With PBEsol, we obtain for SrMgAl (P4/nmm) a lowest ω$_{opt}$(Γ) (< 0 if imaginary) of 87.79 1/cm, a phonon-induced electrical resistivity parallel to the basal plane at room temperature of 17.44 μΩ cm, a ρ$_{ph}$(300 K) along c of 82.69 μΩ cm, a λ$_e$-ph of 0.290 and an electron mean free path (EMFP) at room temperature of 7.902 nm.
Calculations on Sc$_3$Pd$_2$Ga (P4/mmm) with PET-OMat-S (machine-learned potential) yield a lowest ω$_{opt}$(Γ) (< 0 if imaginary) of 72.09 1/cm.
Calculations on Rb$_2$AuCl (R$\bar{3}$m) with SevenNet-0+D3(BJ) (machine-learned potential) (remark: doubtful: it relaxed to a cell whose proportions differ from the given one's by over 8%) yield a lowest ω$_{opt}$(Γ) (< 0 if imaginary) of 55.09 1/cm.
Calculations on Li2SiS3 (Cc) with PBEsol yield a lowest ω$_{opt}$(Γ) (< 0 if imaginary) of 90.57 1/cm, an average high-frequency dielectric constant of 4.471 and a directionally averaged long-wavelength refractive index of 2.114.
Calculations on CsTlO2 (R3m) with SOGGA yield a lowest ω$_{opt}$(Γ) (< 0 if imaginary) of 51.82 1/cm.
Calculations on 2H-VTe$_2$ (P6$_3$/mmc) with vdW-DF2 yield a lowest ω$_{opt}$(Γ) (< 0 if imaginary) of 15.31 1/cm.
Calculations on TaNi$_2$P$_2$ (P$\bar{3}$m1) with HSE06 yield a lowest ω$_{opt}$(Γ) (< 0 if imaginary) of 141.3 1/cm.
Calculations on C40 VSi$_2$ (+1% biaxial strain in the (11-20) plane) with PBEsol yield a lowest ω$_{opt}$(Γ) (< 0 if imaginary) of 156.4 1/cm.
With r2SCAN, we obtain for Cs$_3$PS$_3$ (R3m) (+1.5% uniaxial strain along [1-100], other dimensions held) a lowest ω$_{opt}$(Γ) (< 0 if imaginary) of 38.16 1/cm, an average high-frequency dielectric constant of 3.644 and a directionally averaged long-wavelength refractive index of 1.909.
Calculations on Ag$_2$CdGeTe$_4$ (I$\bar{4}$2m) with PET-OMAD-S+D3(BJ) (machine-learned potential) yield a lowest ω$_{opt}$(Γ) (< 0 if imaginary) of 29.13 1/cm.
Calculations on Ti$_8$PbGe$_3$ (Imm2) (at 7.5 GPa) with r2SCAN yield a lowest ω$_{opt}$(Γ) (< 0 if imaginary) of 101.3 1/cm.
With r²SCAN+rVV10, we obtain for RbVOBr$_3$Cl (P1) a lowest ω$_{opt}$(Γ) (< 0 if imaginary) of 56.29 1/cm.
With HSE06, we obtain for LaNi$_3$Cu$_2$ (P6/mmm) a lowest ω$_{opt}$(Γ) (< 0 if imaginary) of 37.13 1/cm.
With SevenNet-l3i5 (machine-learned potential), we obtain for Mn$_3$FeNi$_2$ (P4/mmm) (remark: doubtful: it relaxed to a cell whose proportions differ from the given one's by over 8%) a lowest ω$_{opt}$(Γ) (< 0 if imaginary) of 133.0 1/cm.
Calculations on MnRh$_2$Al$_3$ (P4/mmm) (+1% biaxial strain in the (110) plane) with MACE-MPA-0 (machine-learned potential) yield a lowest ω$_{opt}$(Γ) (< 0 if imaginary) of 93.16 1/cm.
Calculations on TiVGe (I4/mmm) (+1% uniaxial strain along [100], other dimensions held) with r2SCAN yield a lowest ω$_{opt}$(Γ) (< 0 if imaginary) of 132.2 1/cm.
Calculations on LiScTe2 (P-3m1) with LDA yield a lowest ω$_{opt}$(Γ) (< 0 if imaginary) of 99.73 1/cm.
Calculations on HgBe3S3Te (R3m) with SevenNet-l3i5 (machine-learned potential) yield a lowest ω$_{opt}$(Γ) (< 0 if imaginary) of 15.84 1/cm.
With CHGNet 0.3.0 (machine-learned potential), we obtain for Co$_2$HfSi$_2$ (I4/mmm) (-0.75% biaxial strain in the (100) plane) a lowest ω$_{opt}$(Γ) (< 0 if imaginary) of 42.30 1/cm.
Calculations on MgCuNi$_2$C (P4/mmm) with PBEsol yield a lowest ω$_{opt}$(Γ) (< 0 if imaginary) of 121.5 1/cm.
With MACE-MPA-0 (machine-learned potential), we obtain for Hf$_3$ScTi$_4$P$_4$ (I4mm) a lowest ω$_{opt}$(Γ) (< 0 if imaginary) of 93.84 1/cm.
Calculations on Ag3CuAl2 (P3m1) with PET-OMAD-S (machine-learned potential) yield a lowest ω$_{opt}$(Γ) (< 0 if imaginary) of 34.31 1/cm.
Calculations on MoSiGe (P3$_2$12) with rev-vdW-DF2 yield a lowest ω$_{opt}$(Γ) (< 0 if imaginary) of 147.2 1/cm.
With r2SCAN, we obtain for ordered Sc$_{0.25}$Al$_{0.75}$N (P3m1) (-1% biaxial strain in the (0001) plane) a lowest ω$_{opt}$(Γ) (< 0 if imaginary) of 113.0 1/cm, a directionally averaged lattice thermal conductivity κ$_L$ at room temperature of 102.0 W/(m·K), a κ$_{lat}$ ⊥ c at room temperature of 131.2 W/(m·K), a c-axis phonon thermal conductivity κ$_{ph}$ at room temperature of 43.56 W/(m·K) and a lattice thermal conductivity (κ$_{xx}$ + κ$_{yy}$ + κ$_{zz}$)/3 at room temperature with one isotope per element of 102.1 W/(m·K).
Calculations on HfRuCuSi2 (I-4m2) with HISS yield a lowest ω$_{opt}$(Γ) (< 0 if imaginary) of 120.0 1/cm.
With PET-OMat-S (machine-learned potential), we obtain for YScN$_2$ (P3m1) a lowest ω$_{opt}$(Γ) (< 0 if imaginary) of 81.75 1/cm.
With PBEsol, we obtain for TbNbSi (P4/nmm) a lowest ω$_{opt}$(Γ) (< 0 if imaginary) of 94.78 1/cm.
When LiNbO3 (R3c) is measured, the thermal conductivity is 0.042 W/(cm K) (300 K), the thermal conductivity is 4.5 W/(m K) (single crystal, in the basal plane, 300 K) and the thermal conductivity is 4.4 W/(m K) (single crystal, along c, 300 K). With PBEsol, we obtain for ferroelectric LiNbO$_3$ (R3c) a lowest ω$_{opt}$(Γ) (< 0 if imaginary) of 148.9 1/cm, a directionally averaged lattice thermal conductivity κ$_L$ at room temperature of 4.153 W/(m·K), a κ$_{lat}$ ⊥ c at room temperature of 3.720 W/(m·K), a c-axis phonon thermal conductivity κ$_{ph}$ at room temperature of 5.018 W/(m·K) and a lattice thermal conductivity (κ$_{xx}$ + κ$_{yy}$ + κ$_{zz}$)/3 at room temperature with one isotope per element of 4.159 W/(m·K).
With PBEsol, we obtain for NbIrTiAl (F$\bar{4}$3m) (remark: not the ground state) a lowest ω$_{opt}$(Γ) (< 0 if imaginary) of 144.2 1/cm.
Calculations on GaGeSb (P-3m1) with HSE06 yield a lowest ω$_{opt}$(Γ) (< 0 if imaginary) of 44.90 1/cm.
Calculations on CuSn$_2$GaO$_4$ (C2/m) with HSE12s yield a lowest ω$_{opt}$(Γ) (< 0 if imaginary) of 81.05 1/cm.
Calculations on GaBiSSe3 (P1) with r2SCAN yield a lowest ω$_{opt}$(Γ) (< 0 if imaginary) of 60.55 1/cm.